DFT results

MgZrNi2, (010) film, about 10 Å thick (on the ordered crystal's own axes), with Zn for the outermost Mg | GGA-PBEsol | theoretical band gap 0.0 eV
AsGa3P2 (C2/m) | r2SCAN+rVV10 | theoretical band gap 0.8 eV
GdVO4 (gadolinium vanadate) (I4_1/a), (001)-oriented surface, 5.6 Å film | HSE | theoretical band gap 4.7 eV
MoRu2Ni2 (I4mm), (110) surface, 7.4 Å film | HISS | theoretical band gap 0.0 eV